DFT results

Formula; Symmetry; Theory; Result
orthorhombic Cu3Ge; -; first-order quasi-harmonic phonons in HSE06 (with r²SCAN's k-mesh correction); proportion of the positive thermal expansion contribution cancelled by negative-Grüneisen phonons at 300 K in HSE06 0.00 %
CuNaO2; C2/m, #12; first-order quasi-harmonic phonons in HSE06 (with r²SCAN's k-mesh correction); "proportion of the positive thermal expansion contribution cancelled by negative-Grüneisen phonons at 300 K in HSE06 0.00 %; HSE06 axial thermal expansivity along a at T = 300 K 35.8 10⁻⁶/K; coefficient of linear thermal expansion α_b along b at 300 K calculated with the HSE06 hybrid functional 2.5 10⁻⁶/K; c-axis CTE (HSE06, 300 K) 33.5 10⁻⁶/K; minimum principal thermal expansivity at 300 K calculated with HSE06 2.5 10⁻⁶/K; HSE06 maximum directional coefficient of thermal expansion at 300 K 40.8 10⁻⁶/K"